{"compound": "Cu3AgCo3", "space_group": "No. 8", "method": "v2-sregTM", "magnetic moment [Bohr magnetons per atom]": 0.72}
{"compound": "β-B3Si", "system": "point defect Ni_Si (site 1 of 2), 1 out of 8", "method": "SOGGA11", "remark": "doubtful: the moment doesn't fit the electron count, so bands are partly filled on this k-mesh", "total spin magnetic moment of the cell [μ_B]": 1.47, "maximum spin magnetic moment on a single atom [μ_B]": 0.623}
{"compound": "AuPdSrSi2(100) slab", "space_group": "No. 119", "system": "slab thickness = 4.3 Å", "method": "HISS", "calculated E_g [eV]": 0.00}
{"compound": "SnGe5Te6", "space_group": "No. 6", "system": "point defect C_Ge (site 3 of 3), 1 out of 10", "method": "PET-MAD-S 1.6 (machine-learned potential)", "energy of substitution [eV]": 4.24}